| crystal | space group | case | measured | functional | remark | result |
|---|---|---|---|---|---|---|
| intermetallic PtAgRhAl | Pmmm, orthorhombic | - | - | PET-OMat-S (machine-learned potential) | - | G_H 49.07 GPa; Young's modulus (Voigt–Reuss–Hill average) 134.5 GPa; isotropic Poisson ratio (VRH) 0.371; aggregate compressional wave velocity V_P 4.494 km/s; polycrystalline shear wave velocity 2.036 km/s; θ_D^el 276.0 K |
| intermetallic MnFe₂Ga | I4/mmm, tetragonal | +2.25% equibiaxial strain in (001) | - | GGA-PBEsol | doubtful | ΔE vs. the undeformed cell 11.55 meV atom⁻¹ |
| intermetallic TaCo₃ | Pm-3m, cubic | in the unit cell of TaRu₃ | - | PW91 | - | theoretical band-gap energy 0.0 eV |
| ordered Ga₁.₅Al₀.₅O₃ | R-3, rhombohedral | - | - | GGA-PBE | - | calculated density 5.650 g cm⁻³; average nearest-neighbor distance 1.924 Å; unit cell dimension a 5.002 Å; unit cell dimension c 27.04 Å |
| lutetium bismuth aluminum oxide LuBiAl₂O₆ | R32, rhombohedral | - | - | RPBE | - | theoretical band-gap energy 2.7 eV |
| ordered Ge₀.₁₈₇₅Si₀.₈₁₂₅ | Cm, monoclinic | [100] axis strained by +2%, remaining dimensions unchanged | - | AM05 | - | theoretical lowest direct bandgap 0.537 eV |
| Fe₂AsCl | - | 2D sheet | - | GGA-PBE | - | net magnetization 1.2 μB per atom |
| NbMoTe4 | Pmma | at 2 GPa | - | r²SCAN+SOC | doubtful | density of states N(E) averaged over approximately E_F ± 0.4 eV 0.494 states/eV per atom |
| ordered Ge₀.₅₆₂₅Si₀.₄₃₇₅ | Pm, monoclinic | - | - | HSE | - | theoretical lowest direct bandgap 0.929 eV |
| gold rhenium oxide AuReO₄ | I4₁/a, tetragonal | - | - | GGA-PBEsol | without LO-TO splitting | ω_max(Γ) 878 cm⁻¹ |
| Sr2TiRuO6 | I4/m | +1% biaxial strain in the (001) plane | - | GGA-PBE | - | out-of-plane strain ε_⊥ for the (001) orientation -0.689 % |
| Al₄TeSe₂S | P3m1, trigonal | -1.5% equibiaxial strain in (0001) | - | CHGNet 0.3.0+D3(BJ) (machine-learned potential) | - | ΔE vs. the undeformed cell 2.843 meV atom⁻¹; direction-averaged in-plane stress σ_ip (positive for tension) -1.200 GPa |
| sinoite (disilicon dinitride oxide) | - | -1.2% equibiaxial strain in (010) | - | PET-OMAD-S (machine-learned potential) | - | ΔE vs. the undeformed cell 3.312 meV atom⁻¹; direction-averaged in-plane stress σ_ip (positive for tension) -3.648 GPa |
| cubic perovskite CsCdF3 | Pm-3m | - | - | r²SCAN | - | lowest zone-center optical phonon frequency (negative if imaginary) 82.06 cm⁻¹ |
| titanium(III) oxychloride | - | 2D sheet | - | r²SCAN | - | vacuum work function 5.1 eV |
| magnesium zinc gallium oxide MgZnGa₄O₈ | F-43m, cubic | - | - | MACE-MPA-0 (machine-learned potential) | - | formation energy from the elements -2.1 eV/atom |
| MnZnPI | Cm, monoclinic | +2.25% equibiaxial strain in (010) | - | GGA-PBE | - | unit cell dimension a 7.211 Å; unit-cell parameter b 4.155 Å; unit cell dimension c 7.674 Å; calculated density 4.225 g cm⁻³; average nearest-neighbor distance 2.439 Å; shortest bond length from P to its first coordination sphere 2.262 Å |
| Ni₃CdGe₄S₈ | Pm, monoclinic | - | - | GGA-PBE | doubtful: the result may have an error that comes from the set-up or the analysis | average first-shell bond length around the S site 2.367 Å |
| ReNbS₂Te₂ | - | 2D sheet, biaxial in-plane strain ε = +1.2% | - | GGA-PBEsol | doubtful | ionization potential (IP) 4.4 eV |
| B1 niobium(IV) carbide | - | -0.8% equibiaxial strain in (001) | unstrained NbC (Fm-3m): zone-centre TO phonon = 17 THz (zone-centre optical mode, TO and LO not distinguished) | SevenNet-0 (machine-learned potential) | without LO-TO splitting | ω_max(Γ) 412 cm⁻¹ |
| ordered In₀.₈Al₀.₂P | Cm, monoclinic | -1.5% uniaxial strain parallel to [010] | - | PBEsol+D3(BJ) | - | CBM effective mass 0.09 m₀ |
| orthorhombic MnNiGe | - | - | - | optB88-vdW | - | density of states N(E) averaged over approximately E_F ± 0.4 eV 0.527 states/eV per atom; spin polarisation of the electronic states near the Fermi level -37.50 %; largest atomic spin magnetic moment 2.974 μB |
| barium titanium chromium oxide Ba₃Ti₄Cr₂O₁₅ | C2, monoclinic | - | - | r²SCAN | - | largest atomic spin magnetic moment 1.990 μB |
| barium zirconium tin oxide Ba₂ZrSnO₆ | P4/mmm, tetragonal | - | - | GGA-PBEsol | without LO-TO splitting | ω_max(Γ) 705 cm⁻¹ |
| aluminum hafnium titanium oxide Al₄HfTiO₁₀ | Amm2, orthorhombic | - | - | MACE-MPA-0+D3(BJ) (machine-learned potential) | without LO-TO splitting | ω_max(Γ) 859 cm⁻¹ |
| ordered Sn₀.₅Ge₀.₅O₂ | P2/c, monoclinic | -1.2% equibiaxial strain in (100) | - | PET-OMAD-S (machine-learned potential) | - | volume per atom 10 Å3/atom |
| Ta3NbN4 | Pmm2 | - | - | r²SCAN | - | calculated density 13.48 g cm⁻³; average nearest-neighbor distance 2.207 Å |
| chromium iron bromide CrFeBr₄ | Cm, monoclinic | - | - | rev-vdW-DF2 | - | net magnetization 1.3 μB per atom |
| In₂SiGeO₇ | Cm, monoclinic | - | - | MACE-MPA-0 (machine-learned potential) | - | volume per atom 13 Å3/atom |
| Cr | Im-3m | - | C44 = 99 GPa (bcc, 298 K) | GGA-PBEsol | - | elastic stiffness constant C44 102.6 GPa |
| lutetium nickel silicide LuNi₂Si₂ | I4/mmm, tetragonal | - | - | GGA-PBEsol | - | density of states N(E) averaged over approximately E_F ± 0.2 eV 0.590 states/eV per atom; unscreened plasma energy averaged over polarisation directions 5.179 eV; basal-plane Drude plasma energy ħω_p 4.630 eV; c-axis Drude plasma frequency 6.130 eV; orientationally averaged ρλ figure of merit 9.361 10⁻¹⁶ Ω m²; in-plane ρ_0 × λ (⊥ c) 11.17 10⁻¹⁶ Ω m² |
| willemite-II silicon nitride | I-43d, cubic | -1.5% equibiaxial strain in (111) | unstrained Si3N4 (c (cubic), Fd-3m): band gap = 4.8 eV | r²SCAN | - | theoretical lowest direct bandgap 4.798 eV |